DFT results

1. YScSbAsO8 (space group I-4m2): HISS transverse speed of sound in a polycrystal 3.618 km/s, elastic Debye temperature 515.1 K
2. Na2Ga2TeSe3 (space group C2): DFT-PBEsol transverse speed of sound in a polycrystal 1.263 km/s, elastic Debye temperature 140.6 K
3. GaB2P2Sb (space group P3m1): BEEF-vdW transverse speed of sound in a polycrystal 4.178 km/s, elastic Debye temperature 532.8 K
4. CrWCu8 (space group P2/m): DFT-PBEsol transverse speed of sound in a polycrystal 2.220 km/s, elastic Debye temperature 326.7 K
5. Cd6Se3Te2S (space group P31m): DFT (LDA) transverse speed of sound in a polycrystal 1.662 km/s, elastic Debye temperature 181.8 K
6. GaAlAsSb (space group Pmm2): DFT (r2SCAN) transverse speed of sound in a polycrystal 2.869 km/s, elastic Debye temperature 320.1 K
7. Ni2CuAg5 (space group P2/m): EAM (force field) transverse speed of sound in a polycrystal 1.975 km/s, elastic Debye temperature 266.4 K
8. NaSbO2 (space group C2/c): DFT-PBEsol transverse speed of sound in a polycrystal 2.167 km/s, elastic Debye temperature 289.7 K
9. MoWIrNi (space group Fmmm): MACE-MPA-0 (machine-learned potential) transverse speed of sound in a polycrystal 2.791 km/s, elastic Debye temperature 384.6 K
10. Ta4NbMo2 (space group Cmmm): PET-OMat-S (machine-learned potential) transverse speed of sound in a polycrystal 2.302 km/s, elastic Debye temperature 293.8 K
11. Cu3AuI4 (space group P-43m): PET-OMAD-S+D3(BJ) (machine-learned potential) transverse speed of sound in a polycrystal 1.224 km/s, elastic Debye temperature 138.1 K
12. Cs2AcLaSeS3 (space group Pm): DFT-PBEsol transverse speed of sound in a polycrystal 1.994 km/s, elastic Debye temperature 204.9 K
13. Ga3Al2Bi2Sb3 (space group C2): PET-OMat-S (machine-learned potential) transverse speed of sound in a polycrystal 2.161 km/s, elastic Debye temperature 225.9 K
14. NiPd5In2Sn4 (space group Immm): PET-OMat-S (machine-learned potential) transverse speed of sound in a polycrystal 2.047 km/s, elastic Debye temperature 250.2 K
15. Cd2HgZnS3Se (space group Pm): MACE-MPA-0 (machine-learned potential) transverse speed of sound in a polycrystal 1.736 km/s, elastic Debye temperature 196.9 K
16. Sc4Cu3Ru (space group Im-3m): PET-OMAD-S (machine-learned potential) transverse speed of sound in a polycrystal 2.744 km/s, elastic Debye temperature 360.3 K
17. In4AuSb4As (space group Imm2): MACE-MPA-0 (machine-learned potential) transverse speed of sound in a polycrystal 1.634 km/s, elastic Debye temperature 169.5 K
18. Zn6STe5 (space group C222): DFT-PBEsol transverse speed of sound in a polycrystal 2.128 km/s, elastic Debye temperature 237.9 K
19. In2AlBSb4 (space group P-42m): DFT-PBEsol transverse speed of sound in a polycrystal 2.209 km/s, elastic Debye temperature 240.4 K
20. ScMnFeCo3 (space group R3m): MACE-MPA-0 (machine-learned potential) transverse speed of sound in a polycrystal 2.844 km/s, elastic Debye temperature 400.0 K
21. Ag2Ge2Si2As5P (space group P1): SevenNet-0 (machine-learned potential) (remark: doubtful: it relaxed to a cell whose proportions differ from the given one's by over 8%) transverse speed of sound in a polycrystal 1.704 km/s, elastic Debye temperature 201.4 K
22. Al2AsBi (space group C222): DFT-PBEsol transverse speed of sound in a polycrystal 2.401 km/s, elastic Debye temperature 265.4 K
23. LaMn2Ge2N (space group Cmmm): DFT (r2SCAN) transverse speed of sound in a polycrystal 3.051 km/s, elastic Debye temperature 398.5 K
24. B2 ScPt: DFT-PBEsol transverse speed of sound in a polycrystal 1.970 km/s, elastic Debye temperature 255.3 K; vs experiment: Debye temperature 227 K (CsCl type, calorimetric, extrapolated to 0 K)